First-principles data

formula & system & functional & Sn-Si distance at the transition state (a bond that the reaction forms, shorter of two) [Å] & Sn-Si distance at the transition state (a bond that the reaction forms, longer of two) [Å] & lower bound on the transition state's imaginary frequency [cm-1] \\
\hline
otherwise H-covered Si(110) & reaction SnCl2(g) → SnCl2* (addition to dangling bonds; the Sn atom bridges the two sites) at two bonded surface atoms (bare Si and bare Si), 1.25 nm² cell & r²SCAN+rVV10 & 2.78 & 3.35 & 43 \\